Calculated properties

At the r2SCAN+U shifted to the HSE06 gap level, TiIn2FeO6 (space group P1, No. 1) shows a principal index of refraction at λ = 589 nm with vibration direction 39° from c of 2.24, a 589 nm refractive index along an indicatrix axis inclined at 34° to a of 2.34 and a principal index of refraction at λ = 589 nm with vibration direction 52° from c of 2.35.

At the r2SCAN+rVV10 level, Ga2TlI3 (space group I4/mmm, No. 139) shows an energy spacing of the two uppermost valence bands of 0.24 eV.

According to DFT-HSE06, Ca2CuTeO6 (space group P21/c) has a magnitude of the largest Cu magnetic moment within atomic spheres of 0.77 Bohr magnetons.

At the DFT-r2SCAN level, PtRu3 (space group P-6m2, No. 187) shows a CIELAB lightness L* of 87, a CIELAB red-green coordinate a* of 1, a CIELAB b* of -1 and a CIELAB chroma C* of 2.

According to DFT-r2SCAN, Ga2CaSrN2 (space group P4mm, No. 99) has a C_abs/V of a small sphere in water (400–700 nm) of 25 μm²/μm³ and a C_abs/V of a small sphere in water (700–1350 nm) of 7.6 μm²/μm³.

According to DFT-r2SCAN, IrZrY (space group P-62m, No. 189) has a C_abs/V of a small sphere in water (400–700 nm) of 14 μm²/μm³ and a C_abs/V of a small sphere in water (700–1350 nm) of 6.4 μm²/μm³.

At the DFT-r2SCAN level, CuFeAlSe4 (space group P4122) shows a Cu 3d contribution to N(EF) in states per eV per Cu atom of 0.14, a Fe 3d contribution to N(EF) in states per eV per Fe atom of 0.25, an Al 3p contribution to N(EF) in states per eV per Al atom of 0.024 and a Se 4p contribution to N(EF) in states per eV per Se atom of 0.16.

According to DFT-r2SCAN, GaPd6As (space group P4/mmm, No. 123) has a ħω_p of 2.19 eV, a Fermi velocity vF (rms) of 2.68 ×10⁵ m/s, a product of resistivity and mean free path of 32.9 ×10⁻¹⁶ Ω m², a minimum unscreened plasma frequency of 1.98 eV, a Drude plasma energy (maximum over directions) of 2.29 eV and a resistivity × MFP along the best axis of 30.4 ×10⁻¹⁶ Ω m².

At the DFT-r2SCAN level, RuFeTaZr (space group P4mm, No. 99) shows an absolute local spin moment on Zr including SOC of 0.18 Bohr magnetons, an absolute local spin moment on Ta including SOC of 0.20 Bohr magnetons, an absolute local spin moment on Fe including SOC of 1.74 Bohr magnetons and a total spin magnetic moment with spin-orbit coupling of 1.06 μB per formula unit.

According to DFT-r2SCAN, ZnPtPdLa (space group R3m, No. 160) has a 5d orbital population per Pt atom (occupied states) of 9.1, a band center ε_5d − EF of occupied Pt states of -3.19 eV, a 3d orbital population per Zn atom (occupied states) of 10 and a band center ε_3d − EF of occupied Zn states of -7.28 eV.

At the r2SCAN+U level, NpTl2F6 (space group Cmcm, No. 63) shows an EFG tensor eigenvalue Vzz for Tl of -2.11 ×10²¹ V/m² and a Tl-site field-gradient asymmetry parameter of 0.58.

At the r2SCAN+U level, V2KCs2F7 (space group I4/mmm, No. 139) shows a V/N of 17.0 Å3/atom.

According to DFT-r2SCAN, Zr2SnSb2 (space group P4/mbm) has an avg. Im ε_inter for λ from 800 to 2500 nm of 28.

At the DFT-r2SCAN level, Ga2SiF6 (space group Pnnm, No. 58) shows an energy spacing of the two uppermost valence bands of 0.00 eV.

According to DFT-r2SCAN, AgBi2PuO8 (space group C2/m) has a theoretical SOC-corrected band gap of 0.00 eV.

According to DFT-r2SCAN, Cu2PdMg3 (space group P4/mmm, No. 123) has a C_abs/V of a small sphere in water (400–700 nm) of 20 μm²/μm³ and a C_abs/V of a small sphere in water (700–1350 nm) of 1.9 μm²/μm³.

According to r2SCAN+rVV10, Ba5ScS6 (space group C2/m) has a CIELAB lightness L* of 42, a CIELAB red-green coordinate a* of 0.00, a CIELAB b* of -11 and a CIELAB chroma C* of 11.

According to r2SCAN with spin–orbit coupling, ThSiO4 (space group P21/c, No. 14) has a spin-splitting energy ΔE (VB) of 0.00 meV, a coefficient α of the SOC-induced valence-band spin splitting of 0.00 eV Å, a conduction-band spin splitting of 0.00 meV and a k-linear conduction-band spin-splitting coefficient of 0.00 eV Å.

According to DFT-HSE06, VRb2OF5 (space group I4mm, No. 107) has a theoretical smallest direct gap of 4.99 eV and a theoretical SOC-corrected band gap of 4.93 eV.

According to DFT-r2SCAN, Y2Mn3Al (space group R-3m) (remark: metallic, and in good metals electrons carry most of the heat) has a bulk modulus divided by modulus of rigidity of 1.30, a longitudinal sound velocity of 5.07 km s⁻¹, a shear wave velocity of 3.12 km s⁻¹, an average acoustic velocity of 3.45 km s⁻¹, a θD of 376 K and a glass limit of κ_lat of 0.85 W/(m K).

According to DFT-r2SCAN, Ga2RhSr (space group Cmcm, No. 63) has an electronic density of states at the Fermi level N(EF) of 0.47 per eV per atom.

At the DFT-r2SCAN level, Cu3PtY4 (space group Pmm2, No. 25) shows an absorptive part of the interband relative permittivity at 3 eV of 7.5 and an absorptive part of the interband relative permittivity at 5 eV of 5.9.

According to DFT-r2SCAN, ZnCuPd3 (space group Cmcm, No. 63) has a Pd–Cu nearest-neighbor distance of 2.57 Å and a Pd–Zn nearest-neighbor distance of 2.57 Å.

At the r2SCAN with spin–orbit coupling level, SrCaTe2 (space group P63/mmc) shows a spin-splitting energy ΔE (VB) of 0.00 meV, a coefficient α of the SOC-induced valence-band spin splitting of 0.00 eV Å, a conduction-band spin splitting of 0.00 meV and a k-linear conduction-band spin-splitting coefficient of 0.00 eV Å.

According to DFT-r2SCAN, CuY8Ge5 (space group I-4, No. 82) has a 4d orbital population per Y atom (occupied states) of 2.0, a band center ε_4d − EF of occupied Y states of -1.96 eV, a 3d orbital population per Cu atom (occupied states) of 9.7, a band center ε_3d − EF of occupied Cu states of -3.16 eV, a 4s orbital population per Ge atom (occupied states) of 1.4 and a band center ε_4s − EF of occupied Ge states of -8.21 eV.

At the r2SCAN+rVV10 level, AgNO2 (space group C2) shows a bulk modulus divided by modulus of rigidity of 4.75, a longitudinal sound velocity of 3.41 km s⁻¹, a shear wave velocity of 1.38 km s⁻¹, an average acoustic velocity of 1.57 km s⁻¹, a θD of 200 K and a glass limit of κ_lat of 0.63 W/(m K).

At the r2SCAN+rVV10 level, La6CaTe8 (space group Fm-3m, No. 225) shows a R at λ = 450 nm of 26 %, a R at λ = 550 nm of 15 %, a R at λ = 633 nm of 15 % and a R at λ = 650 nm of 16 %.

At the r2SCAN with spin–orbit coupling level, SrCsAs (space group Pnma, No. 62) shows a spin-splitting energy ΔE (VB) of 0.00 meV, a coefficient α of the SOC-induced valence-band spin splitting of 0.00 eV Å, a conduction-band spin splitting of 0.00 meV and a k-linear conduction-band spin-splitting coefficient of 0.00 eV Å.

According to r2SCAN+U, Np3PaTl4O12 (space group R-3, No. 148) has a mean net atomic charge of Tl from Bader analysis of 0.75 e, a mean net atomic charge of Pa from Bader analysis of 2.97 e, a mean net atomic charge of Np from Bader analysis of 2.71 e and a mean net atomic charge of O from Bader analysis of -1.18 e.

According to DFT-r2SCAN, Ti3CSbN (space group P-3m1) has a bulk modulus of 175 GPa.

According to DFT-r2SCAN, SnPt2Sc2 (space group P4/mbm, No. 127) has a real permittivity ε′ at 633 nm of -2.4 and a dielectric loss factor ε″ at 633 nm wavelength of 18.

According to DFT-r2SCAN, CuIr3 (space group C2/m, No. 12) has an electronic density of states at the Fermi level N(EF) of 0.69 per eV per atom.